LAK on r2SCAN geometries run on amorphous InGaZnO4, In atom (neighbours O at 2.11, 2.12, 2.20 and 2.24 Å; H at 1.78 Å; nearest metal Zn at 3.01 Å; 1.78 Å from the defect) at an O vacancy holding one H (charge -1; as H on metal; the missing O was bonded to 2 In and 1 Zn; nearest metals In at 2.0 Å, In at 2.1 Å, Zn at 2.4 Å, Ga at 2.8 Å and Ga at 2.9 Å) (remark: such values missed their lab check, which had only other elements; a learned potential made the glass; metals trap two of the electrons, and in HSE06 such forms are almost never as stable as charge +1) finished: C_Q (e²qQ/h) of ¹¹⁵In = 303 MHz, quadrupolar asymmetry = 0.33